First-principles data

compound  space group  functional  result
Rb2Cd2Se2S  C2/m  r2SCAN+rVV10  field gradient Vzz (Rb) 5.54 ×10²¹ V/m²; field gradient's asymmetry (Rb) 0.21; quadrupole coupling size (Rb) 17.9 MHz; highest NQR line (Rb) 9.00 MHz; field gradient Vzz (Cd) 4.98 ×10²¹ V/m²; field gradient's asymmetry (Cd) 0.94
NaTl2IrF6  Fm-3m  r2SCAN meta-GGA  field gradient Vzz (Na) 0.00 ×10²¹ V/m²; field gradient Vzz (Tl) 0.00 ×10²¹ V/m²; field gradient Vzz (Ir) 0.00 ×10²¹ V/m²; field gradient Vzz (F) 14.1 ×10²¹ V/m²; field gradient's asymmetry (F) 0.00
Cu3TiTe2S2  Cmm2, orthorhombic  r2SCAN meta-GGA  field gradient Vzz (Ti) 0.91 ×10²¹ V/m²; field gradient's asymmetry (Ti) 0.00; quadrupole coupling size (Ti) 5.46 MHz; highest NQR line (Ti) 1.17 MHz; field gradient Vzz (Te) 26.5 ×10²¹ V/m²; field gradient's asymmetry (Te) 0.82
YTi2O5  Pmmn, orthorhombic  r2SCAN+U  field gradient Vzz (Y) -9.28 ×10²¹ V/m²; field gradient's asymmetry (Y) 0.56; field gradient Vzz (Ti) 2.70 ×10²¹ V/m²; field gradient's asymmetry (Ti) 0.89; quadrupole coupling size (Ti) 16.1 MHz; highest NQR line (Ti) 3.16 MHz
BaTeF6  P2_1/c, monoclinic  r2SCAN meta-GGA  field gradient Vzz (Ba) 5.35 ×10²¹ V/m²; field gradient's asymmetry (Ba) 0.61; quadrupole coupling size (Ba) 30.5 MHz; highest NQR line (Ba) 16.2 MHz; field gradient Vzz (Te) -34.4 ×10²¹ V/m²; field gradient's asymmetry (Te) 0.03
Na2AgAs  Cmcm  r2SCAN meta-GGA  field gradient Vzz (As) -5.77 ×10²¹ V/m²; field gradient's asymmetry (As) 0.52; quadrupole coupling size (As) 43.4 MHz; highest NQR line (As) 22.6 MHz
RbLi(BH4)2  Cmc2_1, orthorhombic  r2SCAN meta-GGA  field gradient Vzz (Rb) 0.46 ×10²¹ V/m²; field gradient's asymmetry (Rb) 0.03; quadrupole coupling size (Rb) 1.48 MHz; highest NQR line (Rb) 0.739 MHz; field gradient Vzz (Li) 0.044 ×10²¹ V/m²; field gradient's asymmetry (Li) 0.96
YIrSn3  I4mm, tetragonal  r2SCAN meta-GGA  field gradient Vzz (Y) -0.54 ×10²¹ V/m²; field gradient's asymmetry (Y) 0.00